Calculated properties

According to r²SCAN, hollandite-type KIr4O8 in C2/m, no. 12 has a D(E_F) with spin-orbit interaction of 0.49 per eV per atom and a cohesive energy with SOC of 4.79 eV per atom. At the r²SCAN level, Ca3AgAu2 in P4/mmm, no. 123 shows a D(E_F) with spin-orbit interaction of 0.66 per eV per atom. At the r²SCAN+rVV10 level, Sn3Bi in P4/mmm, no. 123 shows a D(E_F) with spin-orbit interaction of 0.63 per eV per atom. According to r²SCAN, Fe5Pt3 in C2/m, no. 12 has a D(E_F) with spin-orbit interaction of 0.74 per eV per atom and a cohesive energy with SOC of 5.03 eV per atom. At the r²SCAN level, Y2Al2Sn in Cmmm shows a D(E_F) with spin-orbit interaction of 0.34 per eV per atom. According to r²SCAN, La2Au3In in Fmmm, no. 69 has a D(E_F) with spin-orbit interaction of 0.67 per eV per atom. At the r²SCAN level, Mg2HgGe in Fm-3m shows a D(E_F) with spin-orbit interaction of 0.23 per eV per atom. At the r²SCAN level, ScPt5B in P4/mmm, no. 123 shows a D(E_F) with spin-orbit interaction of 0.47 per eV per atom and a cohesive energy with SOC of 5.83 eV per atom. According to r²SCAN, Sc3NiPt2In3 in P-62m, no. 189 has a D(E_F) with spin-orbit interaction of 0.68 per eV per atom. At the r²SCAN level, CaIr2Ge2 in I4/mmm, no. 139 shows a D(E_F) with spin-orbit interaction of 0.25 per eV per atom. At the r²SCAN level, VRh6Pt5 in Cmmm, no. 65 shows a D(E_F) with spin-orbit interaction of 1.00 per eV per atom and a cohesive energy with SOC of 5.38 eV per atom. At the r²SCAN level, TiTa8W2 in C2/m shows a D(E_F) with spin-orbit interaction of 1.04 per eV per atom and a cohesive energy with SOC of 7.29 eV per atom.